Computed values

| Compound | Symmetry | Case | Method | Remark | Result |
|---|---|---|---|---|---|
| reaction Ta((CH3)3CN)(N(CH3)2)2N* → Ta((CH3)3CN)(N(CH3)2)2* + N* on N-terminated ε-TaN(10-11) | - | - | harmonic transition-state theory on rev-vdW-DF2 | this method missed its lab check on barriers; no saddle was found on the path | log10 of the forward rate constant in s⁻¹ (200 °C) 5.2; log10 of the forward rate constant in s⁻¹ (300 °C) 6.4; log10 of the forward rate constant in s⁻¹ (400 °C) 7.3; log10 of the backward rate constant in s⁻¹ (300 °C, per site at unit coverages) 5.3 |
| Ir(111), with a quarter layer of O in fcc hollows (2×2) | - | C atom (bonded to 3 H and C; one of 3 alike) of intact adsorbed dicobalt hexacarbonyl tert-butylacetylene, coverage 0.98 per nm² | PBEsol ΔSCF on r2SCAN+rVV10 geometries | not checked against measurements; at best metastable, as a reacted form is lower | core-level C 1s binding-energy shift (relative to C bonded to 3 H and C in gaseous CCTBA, after adding the adsorbate-free surface's work function) -0.94 eV |
| Al(CH$_{3}$)ClF/IrAl(110) with mixed Al/Ir termination | - | - | r2SCAN+rVV10//rev-vdW-DF2 | the same calculation in rev-vdW-DF2 missed its lab check on binding energies | harmonic free energy of adsorption at 10 Pa (200 °C) -0.97 eV; harmonic free energy of adsorption at 10 Pa (300 °C) -0.69 eV; harmonic free energy of adsorption at 10 Pa (400 °C) -0.41 eV |
| bimolecular gas-phase abstraction step SiCl$_{3}$ + NbF$_{5}$ → SiCl$_{3}$F + NbF$_{4}$ | - | - | PBE0-D3(BJ)//ωB97X-D3(BJ) | the same calculation in ωB97M-V missed its lab check on transition metals' reaction enthalpies | reaction enthalpy at 298 K -115.3 kJ/mol |
| gas-phase ligand exchange between TaF$_{5}$ and BH$_{3}$ to form TaHF$_{4}$ and BH$_{2}$F | - | - | collision-limit rate theory on ωB97M-V//ωB97X-D3(BJ) | not checked against measurements; no saddle was found, and the real rate may be far lower | log10 of an upper bound on the rate constant in cm³ molecule⁻¹ s⁻¹ (100 °C, high-pressure limit) -11.0; log10 of an upper bound on the rate constant in cm³ molecule⁻¹ s⁻¹ (200 °C, high-pressure limit) -10.3; log10 of an upper bound on the rate constant in cm³ molecule⁻¹ s⁻¹ (300 °C, high-pressure limit) -10.0; log10 of an upper bound on the rate constant in cm³ molecule⁻¹ s⁻¹ (400 °C, high-pressure limit) -9.7 |
| (0001) face of beta-Si$_{3}$N$_{4}$ bearing 6.0 NH$_{2}$ and 6.0 NH species per square nanometre | - | C atom (in C4H12NSi; bonded to 2 H, N and C; one of 2 alike) of the adsorbed product of the step N-H* + SiH2(NEt2)2 → N-SiH2(NEt2)* + HNEt2, coverage = 0.67/nm2 | r2SCAN on r2SCAN+rVV10 geometries | the product may have lower forms | Bader charge of C (ground state) 0.37 e; Bader charge of C (with the core hole, counting its charge) -0.76 e; adsorbate's gain of Bader electrons with the core hole (which overstates the charge transfer) 0.08; range of the initial-state C 1s shifts over the like atoms (highest less lowest) 0.17 eV |
| 4H-silicon carbide | - | Zn substitutional on C, hexagonal C position in the 4H lattice, charge q = +1, 3 unpaired e⁻, free-carrier scattering omitted, defects at 1E20/cm3 | PBEsol (partly with r2SCAN force constants) + T-matrix and Boltzmann transport | the same calculation in r2SCAN missed its lab check on dopants that give free carriers; leaves out scattering by the defect's spin or reorientation; from a small supercell, whose images affect the defect strongly | mean phonon-defect scattering rate from the mass change alone (2 THz) 0.34 ns⁻¹; mean phonon-defect scattering rate from the mass change alone (3 THz) 2.1 ns⁻¹; mean phonon-defect scattering rate from the mass change alone (4 THz) 9.7 ns⁻¹; mean phonon-defect scattering rate from the mass change alone (6 THz) 150 ns⁻¹; mean phonon-defect scattering rate from the mass change alone (8 THz) 92 ns⁻¹; mean phonon-defect scattering rate from the mass change alone (12 THz) 59 ns⁻¹ |
| wurtzite AlN(0001) capacitor with shorted NiSi$_{2}$(110) electrodes | - | 8 cation planes thick, fluorite-type NiSi2 strained to fit the film, abrupt single-domain model, at the interface that the polarization points away from | r2SCAN+rVV10 | not checked against measurements; an electrode reconstructed | distance from the film's outermost cations to the electrode's first plane 2.49 Å; buckling of the electrode's first plane 0.64 Å; Bader charge of the nearer half of the electrode 6.09 e/nm²; mean Bader charge of the film's outermost N -2.32 e; greatest height of the film's N beyond its outermost cations 0.62 Å |
| WBr5* + SiCl3* → WBr4* + SiBrCl3* on tetragonal WSi2(112) (Si termination) | - | - | r2SCAN+rVV10//rev-vdW-DF2 | the same calculation in rev-vdW-DF2 missed its lab check; further bonds break past the saddle | activation barrier from the separately adsorbed reactants 1.32 eV |
| wurtzite cadmium selenide | - | Ge substitutional on Se | r2SCAN+rVV10 with HSE06 band edges | a further charge may be stable; a charge may not be stable | highest stable charge 4 e |
| the aqueous half-reaction [Cu(C3H2O4)2(H2O)]²⁻ + e⁻ ⇌ [Cu(C3H2O4)2(H2O)]³⁻ | - | ligand, in any protonation state: malonate | ωB97M-V/SMD//B3LYP-D4 with no outer waters and a literature proton hydration energy | this method missed its lab check; the method's mean absolute error on like measurements is 0.49 V | standard reduction potential vs SHE -0.48 V |
| free-standing (001) slab of polar orthorhombic (Pca21) Hf$_{0.5}$Zr$_{0.5}$O$_{2}$ with 8 cation layers | - | polar axis: c, ordering: alternate Hf/Zr planes, supercell: 1×2, O²⁻ transferred from negative to positive face: 1 per 53 Å² | r2SCAN+rVV10 | not checked against measurements | mean cation Bader charge in cation layer 7 (counted from the polarization's positive face) 2.66 e; mean cation Bader charge in cation layer 8 (counted from the polarization's positive face) 2.59 e |
| HfSiO4 | I41/amd | P on Si's site, charge 0, spin 1/2, about C2 symmetry, nucleus: O with 1 P at 1.68 Å and 2 Hf at 2.12 to 2.17 Å, 1.68 Å from the atom with the most spin, mean of 2 alike | DFT-HSE06 | this charge is never the stable one | principal ¹⁷O hyperfine value (smallest in size) -121 MHz; principal ¹⁷O hyperfine value (middle in size) -123 MHz; principal ¹⁷O hyperfine value (largest in size) -204 MHz; core-polarization part of the isotropic ¹⁷O hyperfine coupling 20.5 MHz |
| dissociation of GaH(NH$_{2}$)$_{2}$ into Ga(NH$_{2}$)$_{2}$ and H in the gas phase | - | - | B2GP-PLYP-D3(BJ)//ωB97X-D3(BJ) | not checked against measurements | bond dissociation energy at 0 K 3.49 eV |
| wurtzite gallium nitride | - | Al substitutional on Ga, electrically neutral, 1x10^20 defects/cc | PBEsol (partly with r2SCAN force constants) + T-matrix and Boltzmann transport | the same calculation in r2SCAN missed its lab check | mean phonon-defect scattering rate (1 THz) 0.019 ns⁻¹; mean phonon-defect scattering rate (1.5 THz) 0.095 ns⁻¹; mean phonon-defect scattering rate (2 THz) 0.30 ns⁻¹; mean phonon-defect scattering rate (3 THz) 1.6 ns⁻¹; mean phonon-defect scattering rate (4 THz) 6.1 ns⁻¹; mean phonon-defect scattering rate (6 THz) 42 ns⁻¹ |
| zinc-blende boron phosphide | F$\bar{4}$3m | Si substitutional on P, q = -1, defect density 1×10²⁰ cm⁻³, without phonon-carrier scattering | r2SCAN + T-matrix and Boltzmann transport | this method missed its lab check on dopants that give free carriers; the change in the bonds probably reaches beyond the atoms calculated | mean phonon-defect scattering rate (1.5 THz) 0.0015 ns⁻¹; mean phonon-defect scattering rate (2 THz) 0.0046 ns⁻¹; mean phonon-defect scattering rate (3 THz) 0.023 ns⁻¹; mean phonon-defect scattering rate (4 THz) 0.074 ns⁻¹; mean phonon-defect scattering rate (6 THz) 0.74 ns⁻¹; mean phonon-defect scattering rate (8 THz) 6.1 ns⁻¹ |
| the reaction Ru(CH3)(CO)2* → Ru(CO)2* + CH3* on Ru(0001) | - | - | r2SCAN+rVV10//rev-vdW-DF2 | this method puts whole depositions too far uphill | reaction energy (each species adsorbed separately) -0.46 eV |
| polar orthorhombic Hf$_{0.5}$Zr$_{0.5}$O$_{2}$ (space group 29) with cation-site Ca at 6.25% and compensating O vacancies on 3.12% of the O sublattice | - | (001) layer biaxially strained by +2%, one Hf$_{15}$Zr$_{15}$Ca$_{2}$O$_{62}$ quasirandom cell, no configurational averaging | r2SCAN+rVV10 | - | density 7.635 g/cm³; effective polar phonon frequency 281 cm-1 |
| dissociation of gaseous Mo(CO)4(PF3)⁻ into Mo(CO)3(PF3)⁻ and CO | - | - | ωB97M-V//ωB97X-D3(BJ) | not checked against measurements | dissociation energy at 0 K 1.82 eV |
| HfCp2Me2 adsorbed on α-cristobalite SiO2(101) with 4.9 single silanols per nm² | - | intact molecule, surface coverage 0.61 nm^-2 | HSE06-D3//r2SCAN+rVV10 | the same calculation in r2SCAN+rVV10 missed its lab check | adsorption energy (negative if bound) -0.94 eV |
| 1-dimethylamino-2-methyl-2-propanol adsorbed on hydroxylated α-Al2O3(0001), with 15.3 bridging OH per nm² | - | intact molecule, surface coverage 0.73 nm^-2 | ωB97M-V//r2SCAN+rVV10 | not checked against measurements | adsorption energy (negative if bound) -1.13 eV |
| the aqueous cleavage of the Ge-H bond of Ge(SiH3)(OH)2-H (a cluster model of SiGe) by F⁻ | - | 3 further explicit waters, etchant at 1 mol/L, associative path | PBE0-D3(BJ)/SMD//B3LYP-D4 | this method missed its lab check; no saddle was found, so a constrained structure stands in for it; in ωB97M-V/SMD it lies below a neighboring minimum, so is no barrier from that side | Gibbs energy of the second transition state relative to the separated reactants (Ge-H breaks, 25 °C) 119.8 kJ/mol |
| oxygen-deficient ferroelectric o-phase Hf$_{0.25}$Zr$_{0.75}$O$_{2}$ (Pca2_1), uncompensated, O-site vacancy fraction 6.25% | - | σ = 0, Zr$_{24}$Hf$_{8}$O$_{60}$ SQS (one configuration), homogeneous P reversal through Pbcm, O anions traversing the metal planes | HSE06 on r2SCAN+rVV10 geometries | - | computed band gap (at the transition state) 2.0 eV |
| C in fcc Cu at the Σ = 11 symmetric tilt boundary, GB plane (113), rotation axis [1$\bar{1}$0] | - | Γ = 1/0.85 atoms/nm² | DFT-r2SCAN | this method missed its lab check | segregation energy from an interstitial site in bulk Cu (negative if bound) (most stable site) -0.76 eV |